Simulation summary

* orthorhombic YPd$_4$Au$_3$ [Pmma], $\mathrm{Ag_{Au}}$ center (site 2 of 3), on 1 of 12 sublattice sites: MS0 near-Fermi-level density of states (DOS, window half-width ≈ 0.4 eV) 0.363 states/eV per atom
* tetragonal CaPt$_2$GeSi [P4/nmm], neutral $\mathrm{Pt_{i}}$ center, cell size N$_{atoms}$ = 30: mTASK near-Fermi-level density of states (DOS, window half-width ≈ 0.4 eV) 0.329 states/eV per atom
* tetragonal AgCu$_3$ [P4/mmm], $\mathrm{Zn_{Ag}}$ center, 12.5% Zn doping: OFR2 near-Fermi-level density of states (DOS, window half-width ≈ 0.4 eV) 0.278 states/eV per atom
* tetragonal CoGa$_5$ [I4/mcm], $\mathrm{Al_{Ga}}$ center (2-fold site), on 1 of 20 sublattice sites: HSE06 near-Fermi-level density of states (DOS, window half-width ≈ 0.4 eV) 0.251 states/eV per atom
* LaYAuZn [F-43m]: r²SCAN-L near-Fermi-level density of states (DOS, window half-width ≈ 0.4 eV) 0.916 states/eV per atom
* trigonal HfTiP [P31m], $\mathrm{Zr_{Hf}}$ center, on 1 of 9 sublattice sites: HSE12s near-Fermi-level density of states (DOS, window half-width ≈ 0.4 eV) 0.673 states/eV per atom
* tetragonal TaCoCuAl [P4mm], $\mathrm{Ir_{Co}}$ center, on 1 of 8 sublattice sites: HSE06 (remark: doubtful: the cell isn't fully relaxed) near-Fermi-level density of states (DOS, window half-width ≈ 0.4 eV) 0.410 states/eV per atom
* monoclinic Ag$_5$BiTe$_6$ [C2/m]: HSE06 near-Fermi-level density of states (DOS, window half-width ≈ 0.4 eV) 0.481 states/eV per atom
* orthorhombic Sr$_2$Pd$_5$Au$_5$ [Pmmm], $\mathrm{Ag_{Au}}$ center (12-fold site), on 1 of 10 sublattice sites: r2SCAN near-Fermi-level density of states (DOS, window half-width ≈ 0.4 eV) 0.400 states/eV per atom
* tetragonal Cu$_2$SiSe$_4$ [I$\bar{4}$2m], $\mathrm{Br_{Se}}$ center, on 1 of 20 sublattice sites: HSE06 near-Fermi-level density of states (DOS, window half-width ≈ 0.4 eV) 0.571 states/eV per atom
* trigonal TaNb$_3$W$_2$C$_3$ [P3m1]: r²SCAN+SOC near-Fermi-level density of states (DOS, window half-width ≈ 0.4 eV) 0.361 states/eV per atom
* cubic MgPtCu$_4$ [F$\bar{4}$3m], neutral $\mathrm{Cu_{Mg}}$ center, cell size N$_{atoms}$ = 24: HSE06 near-Fermi-level density of states (DOS, window half-width ≈ 0.4 eV) 0.274 states/eV per atom
* trigonal TaSn$_3$S$_2$Se$_6$ [P3m1]: rev-vdW-DF2 near-Fermi-level density of states (DOS, window half-width ≈ 0.4 eV) 0.221 states/eV per atom
* cubic Mn$_2$FeGa [Fm$\bar{3}$m]: optB86b-vdW near-Fermi-level density of states (DOS, window half-width ≈ 0.4 eV) 1.039 states/eV per atom, electron spin polarization in an energy window around E$_F$ 28.13 %, maximum local spin moment 2.570 μB
* TiCu4ZnAl2 [P4/mmm], neutral Al-on-Zn antisite, 32-atom cell: vdW-DF2 near-Fermi-level density of states (DOS, window half-width ≈ 0.4 eV) 0.398 states/eV per atom
* tetragonal Ca$_2$IrSn$_8$ [P4/mmm], $\mathrm{Y_{Ca}}$ center, on 1 of 8 sublattice sites: HSE06 near-Fermi-level density of states (DOS, window half-width ≈ 0.4 eV) 0.310 states/eV per atom
* rhombohedral Pt$_3$AuAs$_8$ [R$\bar{3}$], neutral $\mathrm{V_{As}}$ center (next to 1 As and 3 Pt), cell size N$_{atoms}$ = 24: LDA near-Fermi-level density of states (DOS, window half-width ≈ 0.4 eV) 0.313 states/eV per atom
* tetragonal Nb$_4$NiP [P4/mcc], neutral $\mathrm{P_{Ni}}$ center, cell size N$_{atoms}$ = 24: r2SCAN near-Fermi-level density of states (DOS, window half-width ≈ 0.4 eV) 0.739 states/eV per atom
* trigonal ZrNi$_3$Zn$_2$ [P$\bar{3}$m1]: r²SCAN+rVV10 near-Fermi-level density of states (DOS, window half-width ≈ 0.4 eV) 0.615 states/eV per atom
* rhombohedral Zr$_2$WCr$_3$ [R$\bar{3}$m]: TM near-Fermi-level density of states (DOS, window half-width ≈ 0.4 eV) 0.756 states/eV per atom
* tetragonal Ba$_2$IrAgC [P4/mmm]: TM near-Fermi-level density of states (DOS, window half-width ≈ 0.4 eV) 0.459 states/eV per atom
* tetragonal HfAsP [P4/nmm], $\mathrm{Sc_{Hf}}$ center, on 1 of 8 sublattice sites: PBEsol near-Fermi-level density of states (DOS, window half-width ≈ 0.4 eV) 0.333 states/eV per atom
* tetragonal CrGaAl$_2$ [I4/mmm], neutral $\mathrm{Cr_{Ga}}$ center, cell size N$_{atoms}$ = 32: HISS near-Fermi-level density of states (DOS, window half-width ≈ 0.4 eV) 0.242 states/eV per atom, electron spin polarization in an energy window around E$_F$ 7.07 %, total spin magnetic moment of the cell 3.369 μB, maximum local spin moment 3.843 μB
* tetragonal Sc$_5$CuZn$_4$ [P4/mmm], neutral $\mathrm{Cu_{Sc}}$ center (site 3 of 3), cell size N$_{atoms}$ = 40: PBEsol near-Fermi-level density of states (DOS, window half-width ≈ 0.4 eV) 0.832 states/eV per atom